Task: estimate the dielectric-dependent PBE0 result for the GaAs/amorphous ZrO2 interface (remark: a learned potential made the glass; this method failed its lab check).
Answer: calculated insulator gap 5.448 eV

Task: estimate the DFT-r2SCAN result for the IrGe–Si(111) interface.
Answer: interface energy -0.13 J/m²

Q: What does r2SCAN+rVV10 with HSE06 band edges give for AlSb(111)B covered by Ta2N(0001) (remark: this method failed a lab check: a barrier's change between two metals on one substrate)?
A: The electron barrier is 1.24 eV and the hole barrier is 0.31 eV.

Q: What does r2SCAN+rVV10 give for the Ta(110)/cubic CdSe(110) interface?
A: The shortest distance across is 2.56 Å and the interface dipole is 0.28 eV.